DFT results

At the r2SCAN meta-GGA level, a (11-20)-oriented Mg7In2 surface (P-31m, no. 162) (11.0 Å thin film) shows a work function of 3.64 eV.
According to GGA-PBEsol, Ba2RhPdGa (P4/nmm, no. 129) has a volume of 28.5 Å³ per atom.
According to r²SCAN+SOC, Sn substituting for Al in VNi2Al (Fm-3m) (1 in 8) has a substitution energy of 1.12 eV.
At the HSE06+D3(BJ) level, phosphorus substituting for sulfur (site 3 of 7) in TaMo3S7Se (P3m1, no. 156) (substitution level 1/28) shows a substitution energy of 2.45 eV.
At the HSE06 hybrid DFT level, KAg3ZrSe4 (P-43m, no. 215) shows a calculated widest gap near the Fermi level of 2.136 eV and a calculated gap between filled and empty levels of 2.136 eV.
According to HSE06 hybrid DFT, Co2Zr2TiGe4 (Cm, no. 8) has a calculated band gap of 0.00 eV.
At the BEEF-vdW level, a (010)-oriented LaCo2Zn5 surface (Immm, no. 71) (3.6 Å thin film) shows a work function of 4.06 eV.
According to vdW-DF3-opt2, a 2D sheet of AsP (R-3m, no. 166) (3-layer) (remark: doubtful) has a work function of 4.16 eV.
According to HISS+SOC, a (100) film of AgZn2GaS4 (about 11 Å thick ({110} on the underlying tetragonal axes), with Te for the outermost S) has an electron affinity of 3.90 eV.
According to HSE06 hybrid DFT, the (001) surface of SrPdP (P213) (12.7 Å film) has a calculated band gap of 0.00 eV.
According to HSE06 hybrid DFT, titanium substituting for vanadium in Ag2VAsO6 (P-1, no. 2) (substitution level 1/4) has a calculated widest gap near the Fermi level of 2.007 eV, a calculated gap between filled and empty levels of 1.236 eV, a net spin moment of the cell of 1 μB and a largest spin moment on one atom of 0.424 μB.
At the HSE06 hybrid DFT level, the (100) surface of SrPt2GaGe (P4/nmm) (8.6 Å film) shows a work function of 3.58 eV.
At the r2SCAN meta-GGA level, a neutral phosphorus vacancy (site 1 of 5) in Ga5Al2P5As2 (Cm, no. 8) (pure-element reservoirs, 28-atom supercell) shows a formation energy of 3.83 eV.
At the HSE06 hybrid DFT level, HfRhGe (P31m) shows a density of states within about 0.4 eV of the Fermi level of 0.411 states/eV per atom.
At the BEEF-vdW level, a (11-20)-oriented Ba2AuN surface (R3m, no. 160) (4.0 Å thin film) (remark: doubtful: it includes the strain energy of another functional's geometry) shows a surface energy of 0.25 J/m².
According to r²SCAN+SOC, a (010)-oriented TaPd6Cu5 surface (Cmmm, no. 65) (11.8 Å thin film) has a density of states within about 0.2 eV of the Fermi level of 0.312 states/eV per atom.
According to vdW-DF2, indium substituting for tin in Zn2SnSe4 (I-42m, no. 121) (substitution level 1/5) (remark: doubtful: it includes the strain energy of another functional's geometry) has a substitution energy of 0.21 eV.
According to GGA-PBEsol, a (110)-oriented HfTiFeIr surface (F-43m, no. 216) (8.8 Å thin film) has a work function of 4.38 eV.
According to PBEsol+D3(BJ), Bi8Te3SeS2 (Pm, no. 6) has a calculated band gap of 0.00 eV.
At the HSE06 hybrid DFT level, MnCo4Ga5 (P4/mmm) shows a magnetic moment of 0.65 μB per atom.
At the LDA (VWN) level, Sr2SeBr2 (R-3m, no. 166) shows a hole mass (harmonic mean over directions) of 0.882 m_e.
According to MEAM (force field), Cr4Fe5 (I4/mmm, no. 139) has an elastic constant C44 of 101.6 GPa, a Poisson's ratio (Hill average) of 0.294, a longitudinal speed of sound in a polycrystal of 6.235 km/s, a transverse speed of sound in a polycrystal of 3.366 km/s and an elastic Debye temperature of 491.0 K.
At the PET-OMat-S (machine-learned potential) level, Y2PdGa (P4/mmm, no. 123) shows a volume of 22.4 Å³ per atom.
At the r2SCAN meta-GGA level, hydrogen substituting for nitrogen in δ′-niobium nitride (P63/mmc, no. 194) (substitution level 1/18) shows a density of states within about 0.4 eV of the Fermi level of 0.269 states/eV per atom.
At the vdW-DF-cx level, arsenic substituting for bismuth (site 1 of 2) in bismuth dioxide (Pnna, no. 52) (substitution level 1/16) (remark: doubtful: it includes the strain energy of another functional's geometry) shows a substitution energy of 0.71 eV.
According to HISS, Co2HfSi2 (I4/mmm, no. 139) has a density of states within about 0.4 eV of the Fermi level of 0.257 states/eV per atom.
At the PET-OMat-S (machine-learned potential) level, bromine substituting for sulfur (site 1 of 2) in Zr6B2CS3 (P-1, no. 2) (substitution level 1/9) shows a substitution energy of 1.72 eV.
At the r2SCAN meta-GGA level, arsenic substituting for nitrogen (next to 3 Ca and 3 Zr) in Ca4Zr3TaN8 (R-3m, no. 166) (substitution level 1/16) shows a density of states within about 0.4 eV of the Fermi level of 0.142 states/eV per atom.
According to GGA-PBEsol, the (100) surface of CsSbF4 (C2) (15.1 Å film) has an electron affinity of 2.40 eV.
At the MACE-MPA-0 (machine-learned potential) level, Cu10Zn8InSn (I4/mmm, no. 139) shows a volume of 14.0 Å³ per atom.
According to GGA-PBEsol, RbSr2BiO5 (Immm, no. 71) has a lowest optical phonon at the zone centre (negative if imaginary) of 56.15 cm⁻¹.
At the N12 level, a (110)-oriented Ba2LuWO6 surface (Fm-3m, no. 225) (8.8 Å thin film) shows a work function of 3.19 eV.